Simulation summary

| Formula | Symmetry | System | Theory | Result |
|---|---|---|---|---|
| IrCu | R-3m | (0001) slab | the study of adsorption in HSE06+D4 (starting from r2SCAN's structures) | adsorption energy of H by HSE06+D4 -0.49 eV; adsorption energy of CO by HSE06+D4 -1.13 eV; adsorption energy of H less that of CO by HSE06+D4 0.64 eV |
| Ca2Mg7NiTe9 | R3m | (11-20) slab | the study of adsorption in HSE06+D4 (starting from r2SCAN+rVV10's structures) | adsorption energy of H by HSE06+D4 -0.87 eV |
| RuIrF6 | R-3 | (0001) surface, slab: large | the study of adsorption in HSE06+D4 (starting from r2SCAN's structures) | adsorption energy of H by HSE06+D4 -0.93 eV |
| Zr3In | Pm-3m | (111) surface | the study of adsorption in HSE06+D4 (starting from r2SCAN's structures) | adsorption energy of H by HSE06+D4 -1.44 eV |